DFT results

compound & symmetry & system & method & remark & result \\
\hline
BN & - & Ge_B center in a sheet, 1 out of 16 & DFT-PBE & doubtful & CBM depth below vacuum 4.06 eV \\
LiI & - & (001) film, about 15 Å thick, with Ag for the outermost Li & DFT-PBEsol & - & valence band maximum below the vacuum level 5.04 eV \\
CsCdBr3 & P63/mmc & (10-10) surface, 13.7 Å film & DFT-PBE & - & mean nearest-neighbor separation 3.005 angstrom; geometric slab thickness excluding atomic radii 11.32 angstrom; shortest interatomic distance 2.785 angstrom \\
(11-20)-oriented Al₂As₂GaSb surface & P3m1 & slab thickness = 8.4 Å & HSEsol & - & valence band maximum below the vacuum level 5.51 eV \\
(11-20)-oriented CSi₇ surface & R3m & slab thickness = 7.3 Å & DFT-PBEsol & - & mean nearest-neighbor separation 2.163 angstrom; geometric slab thickness excluding atomic radii 6.507 angstrom; shortest interatomic distance 1.821 angstrom \\
AlAs₂In₂Sb & P3m1 & - & PBE+D3(BJ) & - & enthalpy of formation -0.14 eV/atom \\
AsSbSeTe₂ & R3m & - & HSE06@PBE & doubtful: the step to a band edge, which was taken from another method's bands, may not hold here & computed lowest direct bandgap 0.279 eV \\
(010)-oriented NiSi surface & Pmmn & slab thickness = 9.8 Å & AM05 & - & density of states at the Fermi level 0.370 states/eV per atom \\
zinc-blende InP & - & Liᵢ⁰ center, 32-atom cell, P-rich growth conditions & DFT (LDA) & doubtful: it includes the strain energy of another functional's geometry & ΔE_f -0.07 eV \\
Ga2AlAsSb2 & Imm2 & (100) surface, 6.4 Å film & PET-OMat-S (machine-learned potential) & - & E_surf 0.53 J m-2 \\
Bi2Sb4Te5Se4 & - & sheet & DFT-PBE & doubtful & CBM depth below vacuum 4.71 eV \\
(010)-oriented Al₂BIn₂P₅ surface & Cm & slab thickness = 7.7 Å & DFT-PBE & - & computed band gap 1.23 eV \\
(010)-oriented AgMo₄ surface & Fmmm & slab thickness = 4.4 Å & DFT-PBE & - & density of states within about 0.2 eV of the Fermi energy 0.775 states/eV per atom \\
(010)-oriented Cu₂InO₄Sc surface & C2/m & slab thickness = 8.1 Å & DFT (LDA) & - & CBM depth below vacuum 3.83 eV \\
HfO₆Pb₂Ti & Pmm2 & - & DFT-PBE & - & lattice constant a 4.060 angstrom; lattice constant b 8.015 angstrom; cell parameter along the c axis 4.302 angstrom \\
AsLiSe₂ & C2/m & Liᵢ⁰ center, 32 atoms per supercell, pure elements as reference & DFT-PBE & doubtful: it includes the strain energy of another functional's geometry & ΔE_f -1.16 eV \\